At the PET-MAD-S 1.6 (machine-learned potential) level, cubic TaIrSi in No. 216 (-2.25% biaxial strain parallel to (001), zero out-of-plane strain) shows an E(ε) − E(0) of 26.90 meV per atom and an average in-plane normal stress (+ tensile, − compressive) of -11.51 GPa.
According to PBEsol0, rhombohedral tetraaluminium tricarbide (+5.4% shear deformation between [0001] and [112̄0]) has a calculated band gap of 2.72 eV. Measurements on unstrained Al4C3 (R-3m) find a band gap of 3.0 eV (approximate value).
According to DFT-PBEsol, tetragonal KAlSe₂ in No. 140 (remark: without LO-TO splitting) has a highest optical phonon frequency at Γ of 398 1/cm.
At the DFT (LDA) level, tetragonal KAuC₂ in No. 131 shows an average high-frequency dielectric constant of 4.900, a n_avg (long-wavelength limit, mean over directions) of 2.214 and a birefringence Δn (n_e − n_o) of -0.264.
At the DFT-r2SCAN level, CuGePS in R3m (+3.38% shear strain between [1-100] and [11-20]) shows a DOS near E_F (about ±0.2 eV) of 0.054 states/eV per atom, an E(ε) − E(0) of 2.955 meV per atom and a τ_shear of 1.480 GPa.
At the DFT (LDA) level, Na2CdSTe in P3m1 shows a m_e* of 0.11 mₑ.
At the r2SCAN+SOC level, tetragonal WRu₃Al₂ in No. 123 shows a DOS near E_F (about ±0.2 eV) of 0.491 states/eV per atom.
According to DFT-r2SCAN, LiTaO2 in P63/mmc (remark: doubtful) has a m_e* of 1.64 mₑ.